Computed values

Crystal	System	Method	Remark	¹⁷O quadrupolar coupling constant C_Q [MHz]	ηQ
InGaZnO4 (amorphous, quench rate = 270 K/ps)	O atom (bonded to 1 In and 2 Ga; 3.48 Å from the defect) at interstitial H (charge -1; as a hydroxyl; nearest metals Zn at 2.4 Å, Ga at 2.4 Å, Ga at 2.5 Å, In at 2.7 Å and Zn at 2.7 Å)	r2SCAN meta-GGA	such values missed their lab check; a learned potential made the glass; the structure isn't a minimum in HSE06; it may ionize in a larger cell; metals trap two of the electrons, and in HSE06 such forms are almost never as stable as charge +1	5.59	0.15